DFT results

(11-20) Al3GaN3P surface (space group P3m1, No. 156), 8.3 Å film
functional: PBE
⟨d_NN⟩: 1.929 angstrom
slab thickness between the outermost nuclei: 8.158 angstrom
min. internuclear distance: 1.786 angstrom

nickel monosilicide (NiSi) (space group Pmmn, No. 59), (010) slab, 11.5 Å film
functional: vdW-DF2
surface energy γ: 1.09 J m⁻²

Sn2Ge2Se3S5, sheet
functional: HSE03
calculated energy band gap: 1.10 eV

AgAl (space group R-3m, No. 166)
functional: optB88-vdW
atomic volume: 17.3 Å³ per atom